Compound	Symmetry	Case	Method	Remark	Result	lab value
BiClTe on In2Se3-tet	-	-	r2SCAN+rVV10	-	dipole-induced potential step at the interface -0.018 eV	-
Tl3Ac2NpS6	C2/m	-	r2SCAN+rVV10 shifted to the HSE06 gap	-	birefringence at a wavelength of 589 nm 0.129	-
LaYPdAu	Amm2	-	DFT-r2SCAN	-	absolute value of the nuclear quadrupole coupling constant of gold 247 MHz; frequency of the uppermost Au NQR line 124 MHz	-
Sc11Nb3O24	P1	-	r2SCAN with HSE06 band edges	-	p-type doping limit above the VBM 2.16 eV; n-type doping limit below the CBM 0.92 eV	-
columbite-type ZnV2O6	-	Mo-for-vanadium substitution (Mo_V), at the defect's most favorable μ limit	r2SCAN with HSE06 band edges	further charges may be stable	defect formation enthalpy with the Fermi energy at midgap -0.66 eV	-
tsumoite (BiTe)	-	-	HSE06 with spin–orbit coupling	-	σ_cc/τ at zero doping and T = 300 K 1.5 ×10¹⁸ per Ω m s; σ_cc/τ at zero doping and T = 600 K 2.3 ×10¹⁸ per Ω m s; σ_cc/τ at zero doping and T = 900 K 3.8 ×10¹⁸ per Ω m s	-
SrLa12Co6	Im-3	-	r2SCAN with spin–orbit coupling	-	orbital magnetic moment of strontium with spins along the b axis 0.003 μ_B; orbital magnetic moment of cobalt with spins along the b axis 0.037 μ_B; orbital moment per Co atom (M ∥ a) 0.040 μ_B	-
KNb3O8	Cmcm	Ni-for-Nb substitution (Ni_Nb), 8f site at (0, 0.37, 0.06), most favorable growth conditions for the defect	r2SCAN with HSE06 band edges	further charges may be stable	formation energy in the +3 charge state with the Fermi level at the valence band maximum 0.07 eV; formation energy in the +2 charge state with the Fermi level at the valence band maximum 0.59 eV; formation energy in the +1 charge state with the Fermi level at the valence band maximum 1.88 eV; formation energy in the 0 charge state with the Fermi level at the valence band maximum 3.77 eV; formation energy in the -1 charge state with the Fermi level at the valence band maximum 5.78 eV; formation energy in the -2 charge state with the Fermi level at the valence band maximum 8.43 eV	-
ScCrN2	R-3m	-	r2SCAN with spin–orbit coupling	-	m_orb(Cr) for M ∥ [0.50 1 0.41] -0.021 μ_B; m_orb(Cr) for M ∥ [0.50 1 −0.08] -0.019 μ_B	-
ThPSe	P4/nmm	electrons	r2SCAN with spin–orbit coupling	The undoped crystal's own electrons and holes change the coefficient by 10 μV/K or more up to 10²¹ per cm³ at 300 K, up to 10²¹ at 600 K and up to 10²¹ at 900 K, and the second set's often at heavier doping and lower temperature too. Those values, of which some even have their sign reversed, hang on the overlap, and on giving electrons and holes the same relaxation time. r2SCAN can close a real gap	absolute Seebeck coefficient S(T = 900 K) at doping level N = 1e+18 cm⁻³ 3 μV K⁻¹; absolute Seebeck coefficient S(T = 900 K) at doping level N = 1e+19 cm⁻³ 3 μV K⁻¹; absolute Seebeck coefficient S(T = 900 K) at doping level N = 1e+20 cm⁻³ 3 μV K⁻¹; absolute Seebeck coefficient S(T = 900 K) at doping level N = 1e+21 cm⁻³ 3 μV K⁻¹	-
Zn7P10	Fdd2	electrons in the conduction band	HSE06 with spin–orbit coupling	-	absolute Seebeck coefficient S(T = 300 K) at doping level N = 1e+21 cm⁻³ -34 μV K⁻¹	-
Ag2CoSn3Se8	R-3m	-	r2SCAN with spin–orbit coupling	-	magnetocrystalline anisotropy constant 0.060 MJ/m³; magneto-crystalline anisotropy energy E_MCA 0.13 meV per magnetic atom	-
BiClTe/HfNCl van der Waals heterostructure	-	-	HSE06 with a spin-orbit shift	-	computed E_g(HfNCl) 3.373 eV; computed E_g(BiClTe) 1.337 eV	-
rock-salt LiI	-	-	MS2	-	zone-center TO phonon frequency 130 cm-1	zone-centre TO phonon = 144 cm⁻¹ (NaCl structure)
CdUO4	R-3m	-	DFT-r2SCAN	-	electron polaron mass 17 m_e	-
Ca2Mn2As2N	I4/mmm	-	r2SCAN with spin–orbit coupling	-	orbital contribution to the Mn magnetic moment with spins oriented along the c axis 0.002 μ_B; orbital moment per Mn atom (M ∥ a) 0.010 μ_B	-
TiCr3Al2C2	P3m1	-	r2SCAN with spin–orbit coupling	-	m_orb(Ti) for M ∥ [0.50 1 −0.28] 0.000 μ_B; m_orb(Ti) for M ∥ [0.50 1 0.13] -0.005 μ_B	-
TiMnNi2Pt2Al2	P-4m2	-	r2SCAN with spin–orbit coupling	-	magnetocrystalline anisotropy constant -3.53 MJ/m³; magneto-crystalline anisotropy energy E_MCA -2.4 meV per magnetic atom	-
Ba2P2TeO9	P-1	Ba vacancy defect (Vac_Ba), Wyckoff site 2i, x = 0.37, y = 0.81, z = 0.42	DFT-HSE06	further charges may be stable	transition level ε(0/+2) measured from the VBM 0.83 eV; transition level ε(0/+2) measured down from the CBM 4.33 eV; transition level ε(-1/0) measured from the VBM 1.00 eV; transition level ε(-1/0) measured down from the CBM 4.16 eV	-
BaMg2Sn2	P4/nmm	-	HSE06 with spin–orbit coupling	-	intrinsic S_aa(300 K) 3 μV K⁻¹; intrinsic S_aa(600 K) 3 μV K⁻¹; intrinsic S_aa(900 K) -2 μV K⁻¹; c-axis Seebeck coefficient α_c (undoped, T = 300 K) 10 μV K⁻¹; c-axis Seebeck coefficient α_c (undoped, T = 600 K) 21 μV K⁻¹; c-axis Seebeck coefficient α_c (undoped, T = 900 K) 28 μV K⁻¹	-
Tl2HfSe3	P21/m	Nb-for-Hf substitution (Nb_Hf)	DD-RSH-CAM	-	transition level ε(0/+1) measured from the VBM 0.10 eV; transition level ε(0/+1) measured down from the CBM 0.99 eV; transition level ε(-1/0) measured from the VBM 0.61 eV; transition level ε(-1/0) measured down from the CBM 0.47 eV; transition level ε(-2/-1) measured from the VBM 1.06 eV; transition level ε(-2/-1) measured down from the CBM 0.03 eV	-
Bi(0001)/W-terminated tungsten carbide-structured WC(0001) stack	-	-	r2SCAN+rVV10	-	work of adhesion W_ad (at most 2γ_metal) 0.54 J/m²	-
RbTlCuBr4	P-1	-	r2SCAN+rVV10 shifted to the HSE06 gap	-	direct absorption coefficient at 589 nm 18 per μm	-
Ti3CoC	Cmcm	-	r2SCAN with spin–orbit coupling	-	orbital magnetic moment of cobalt with spins along the b axis 0.036 μ_B	-